Calculated properties

r2SCAN predicts that Sn3Si2 [R-3m] (at 1.5 GPa) has a volume of 28.0 Å³/atom.
PET-OMat-S (machine-learned potential) predicts that IrNi3Pt6Al2 [#156] (remark: without LO-TO splitting) has a highest zone-center phonon frequency of 305 cm-1.
SevenNet-0 (machine-learned potential) gives TiCrIr6 [#187] a bulk modulus of 285 GPa.
r2SCAN predicts that Sr2Si3O8 [#12] has a mean electron effective mass of 0.47 m_e.